Crystal, Symmetry, Case, experimental value, Theory, Remark, Result
tetragonal germanium diselenide, No. 122, -, -, PET-OMat-S (machine-learned potential), -, bulk elastic modulus 14 GPa
orthorhombic Sc2GaAl, No. 65, -, -, GGA-PBE, -, density 4.034 g/cm3; average nearest-neighbour interatomic distance 2.948 angstrom; unit-cell edge length a 6.308 angstrom; cell parameter along the b axis 7.699 angstrom; unit-cell parameter c 3.163 angstrom; ⟨d⟩ from the Sc site to its 12 NNs 3.019 angstrom
trigonal PbCd5Se6, No. 156, -, -, PW91, -, calculated minimum vertical band gap 0.775 eV
MgZnO2, P-6m2, "-1.5% biaxial strain in the (10-10) plane, other dimensions held", "Mg0.5Zn0.5O (alloy): band gap = 4.5 eV (film, metastable solid solution)", GGA-PBE, -, calculated VBM–CBM gap 1.36 eV
cubic Ca2FeTeO6, No. 225, on the lattice of Sr2FeTeO6, -, GGA-PBEsol, -, average nearest-neighbour interatomic distance 2.163 angstrom; ⟨d⟩ from the Ca site to its 12 NNs 2.827 angstrom
trigonal Zn8S7Se, No. 156, -, -, MACE-MPA-0 (machine-learned potential), -, mean atomic volume 20.6 Å³/atom
orthorhombic platinum silicide, No. 62, on the lattice of NiSi, -, RPBE, -, D(E) averaged from about 0.2 eV below to about 0.2 eV above E_F 0.202 states/eV per atom
orthorhombic HfSnO4, No. 65, -, -, GGA-PBEsol, -, calculated minimum vertical band gap 2.486 eV
hexagonal WHfS2Te2, No. 187, -, -, PBE+D3(BJ), -, density 8.361 g/cm3; average nearest-neighbour interatomic distance 2.640 angstrom; unit-cell edge length a 3.499 angstrom; unit-cell parameter c 12.77 angstrom; ⟨d⟩ from the Hf site to its 6 NNs 2.554 angstrom
ZrSnS2Se2, -, sheet, -, DFT-LDA, doubtful, WF 6.21 eV
hexagonal Ag3I2Br, No. 187, -, -, PET-OMAD-S (machine-learned potential), without LO-TO splitting, highest phonon wavenumber at q = 0 (without LO–TO splitting) 114 cm^-1
hexagonal SbB3N4, No. 187, -, -, MACE-MPA-0 (machine-learned potential), doubtful: it includes the strain energy of another functional's geometry, E_form 1.11 eV/atom
trigonal Hg3Zn3SeTe5, No. 156, -, -, Stillinger-Weber (force field), without LO-TO splitting, highest phonon wavenumber at q = 0 (without LO–TO splitting) 290 cm^-1
monoclinic Cu2In2Se3S, No. 5, -, -, WC, -, mean atomic volume 23.8 Å³/atom
monoclinic CoRu2Ni, No. 8, -, -, SevenNet-l3i5 (machine-learned potential), without LO-TO splitting, highest phonon wavenumber at q = 0 (without LO–TO splitting) 275 cm^-1
Pb3GeSe4, -, nanosheet, -, HSE06@PBE, -, calculated VBM–CBM gap 1.47 eV
tetragonal B2AsN, No. 115, -, -, PET-OMAD-S (machine-learned potential), without LO-TO splitting, highest phonon wavenumber at q = 0 (without LO–TO splitting) 820 cm^-1
rhombohedral Ta5Al2C3, No. 166, at 4 GPa, -, SevenNet-l3i5 (machine-learned potential), -, mean atomic volume 13.6 Å³/atom
monoclinic GdGaAl2O6, No. 8, -, -, MACE-MPA-0 (machine-learned potential), -, mean atomic volume 11.9 Å³/atom
orthorhombic CaScMn2O6, No. 31, -, -, r2SCAN meta-GGA, -, maximum atom-resolved spin moment 3.400 μB
Ga3RuC4, Immm, -, -, GGA-PBEsol, without LO-TO splitting, highest phonon wavenumber at q = 0 (without LO–TO splitting) 1320 cm^-1
cubic Na3BaLuSe4, No. 215, "+1.5% uniaxial strain along [001], other dimensions held", -, GGA-PBEsol, -, m_e* 0.30 m_0
trigonal CdZnSSe, No. 156, "+2% biaxial strain in the (0001) plane, other dimensions held", -, GGA-PBE, -, average nearest-neighbour interatomic distance 2.470 angstrom; min. S–1NN distance 2.372 angstrom; longest S–neighbour distance in the first coordination sphere 2.582 angstrom
cubic HfZn2, No. 227, on the lattice of HfCo2, -, PET-OMat-S (machine-learned potential), -, bulk elastic modulus 261 GPa